Simulation summary

formula  symmetry  system  method  remark  result
pristine α-Al2O3(0001)  -  surface Al atom (bonded to 3 O, and to O of the adsorbate; 0.3 Å above the adsorbate-free surface's top heavy atom; one of 2 alike) beside intact adsorbed CoCp(CO)2, areal coverage of 0.73 per square nanometer  r2SCAN on r2SCAN+rVV10 geometries  -  Bader atomic charge q(Al) in the electronic ground state 2.48 e; Bader charge of Al with the core hole (hole charge included) 2.96 e
bare, unpassivated (10-10) AlN  -  surface Al atom (bonded to 3 N, and to O of the adsorbate; 0.1 Å above the adsorbate-free surface's top heavy atom) beside reacted MeOH (split into CH3O (on Al) and H (on N)), areal coverage of 1.08 per square nanometer  r2SCAN on r2SCAN+rVV10 geometries  other products may be lower  Bader atomic charge q(Al) in the electronic ground state 2.43 e; Bader charge of Al with the core hole (hole charge included) 2.78 e
amorphous SiO2 with 4.1 OH per nm²  -  Al atom (bonded to 3 C, and to O of the surface) of intact adsorbed AlEt3, coverage 0.69 per nm²  r2SCAN on r2SCAN+rVV10 geometries  one small patch, and a learned potential made the glass; the surface is metastable, as it has a lower form; at best metastable, as a reacted form is lower  Bader atomic charge q(Al) in the electronic ground state 2.29 e; Bader charge of Al with the core hole (hole charge included) 2.35 e; gain in QTAIM electron population of the adsorbate due to the core hole (exaggerates the charge transfer) 0.12
an extra Al atom in amorphous ZrSiO4  -  charge +1, mean over cells  r2SCAN  a learned potential made the glass; charge or spin leaves the guest in some cells  Bader net charge qB of Al at the top of the migration barrier 1.84 e; saddle-point net spin moment for migration 0 μ_B; distance from Al to its nearest atom at the transition state of migration 1.96 Å; distortion energy of the amorphous matrix at the saddle point for migration 5.33 eV
bare, unpassivated (110) NiAl  -  surface Al atom (bonded to 6 Ni and 2 Al, and to C and Al of the adsorbate; 0.3 Å above the adsorbate-free surface's top heavy atom) beside intact adsorbed AlMe3, areal coverage of 1.08 per square nanometer  r2SCAN on r2SCAN+rVV10 geometries  -  Bader atomic charge q(Al) in the electronic ground state 1.77 e; Bader charge of Al with the core hole (hole charge included) 0.25 e
bare NiSi(010), in the setting Pnma, whose b is the shortest axis  -  Al atom (bonded to 3 Cl, and to Si of the surface) of intact adsorbed AlCl3, coverage 0.89 per nm²  r2SCAN on r2SCAN+rVV10 geometries  the thin slab distorts; the surface is metastable, as it has a lower form  Bader atomic charge q(Al) in the electronic ground state 2.20 e; Bader charge of Al with the core hole (hole charge included) 1.48 e; gain in QTAIM electron population of the adsorbate due to the core hole (exaggerates the charge transfer) 1.41
single Al atom on suspended graphene with a one-ring pore (six C atoms removed) and N substituted at its 6 rim sites  -  adatom at its binding site  r2SCAN+rVV10  -  net atomic charge of Al from Bader analysis 1.61 e; site-projected moment of Al (Hirshfeld scheme) 0.81 μ_B; total spin magnetic moment 1 μ_B; closest Al–N distance 1.94 Å
TiSi2  Fddd  Al on Ti's site  r2SCAN  -  q_Bader(Al) 1.80 e; local magnetic moment on Al 0.0 μ_B; trace of the relaxation volume tensor 1.5 Å^3; nearest Al–Si separation 2.60 Å; nearest Al–Ti separation 3.18 Å
bare, unpassivated (110) RuAl  -  Al atom (bonded to 3 N, and to 2 Ru and Al of the surface) of intact adsorbed Al(NMe2)3, areal coverage of 1.00 per square nanometer  r2SCAN on r2SCAN+rVV10 geometries  -  Bader atomic charge q(Al) in the electronic ground state 2.21 e; Bader charge of Al with the core hole (hole charge included) 1.81 e; gain in QTAIM electron population of the adsorbate due to the core hole (exaggerates the charge transfer) 1.25
Al adatom on a free-standing 1H-MoS2 monolayer containing a single top-layer S vacancy  -  in its adsorbed configuration, reached from the upper face  r2SCAN+rVV10  -  net atomic charge of Al from Bader analysis 0.81 e; site-projected moment of Al (Hirshfeld scheme) 0.84 μ_B; total spin magnetic moment 3 μ_B; closest Al–Mo distance 2.75 Å
clean (111) surface of aluminum  -  surface Al atom (bonded to 6 Al, and to Cl and Mo of the adsorbate; 0.3 Å above the adsorbate-free surface's top heavy atom) beside the adsorbed product of the step MoOCl4 → MoOCl3* + Cl*, areal coverage of 0.91 per square nanometer  r2SCAN on r2SCAN+rVV10 geometries  the product may have lower forms  Bader atomic charge q(Al) in the electronic ground state 0.73 e; Bader charge of Al with the core hole (hole charge included) -0.51 e
clean (0001) surface of ruthenium  -  Al atom (in AlCl2; bonded to 2 Cl, and to 3 Ru of the surface) of reacted AlCl3 (split into AlCl2 (on Ru) and Cl (on Ru)), areal coverage of 0.99 per square nanometer  r2SCAN on r2SCAN+rVV10 geometries  other products may be lower  Bader atomic charge q(Al) in the electronic ground state 2.01 e; Bader charge of Al with the core hole (hole charge included) 1.25 e; gain in QTAIM electron population of the adsorbate due to the core hole (exaggerates the charge transfer) 1.58
orthorhombic Hf0.5Zr0.5O2 sandwiched between two TiN(111) electrodes with 5.6 extra O/nm²  -  added Al atom (bonded to 5 O at 1.83 to 1.96 Å; 3.1 Å into the orthorhombic Hf0.5Zr0.5O2 from the electrode's outer plane that the polarization points towards) at Al on Hf's site (3.1 Å into the orthorhombic Hf0.5Zr0.5O2 from the electrode's outer plane that the polarization points towards) in a stack  r2SCAN  one small model of the interface; the oxide has a head-to-head domain wall  net atomic charge of Al from Bader analysis of the ground state 2.58 e
added Al atom in a-SiN:H (H content 20 at.%)  -  charge state +2, averaged over the lowest-energy site in each cell  r2SCAN  the glass is a bond-switching model; charge or spin leaves the guest in some cells; the guest binds to a flaw of the glass in some cells  net atomic charge of Al from Bader analysis 2.20 e; total spin magnetic moment 1 μ_B
one aluminum atom on an unsupported InSe monolayer with one selenium vacancy on the upper side  -  adsorbed from below  r2SCAN+rVV10  -  net atomic charge of Al from Bader analysis 0.88 e; site-projected moment of Al (Hirshfeld scheme) 0.01 μ_B; total spin magnetic moment 1 μ_B; closest Al–Se distance 2.70 Å
Al atom dissolved interstitially in amorphous HfSiO4  -  charge: +3, configurational average over supercells  r2SCAN  a learned potential made the glass  Bader net charge qB of Al at the top of the migration barrier 2.59 e; saddle-point net spin moment for migration 0 μ_B; distance from Al to its nearest atom at the transition state of migration 1.76 Å; distortion energy of the amorphous matrix at the saddle point for migration 6.96 eV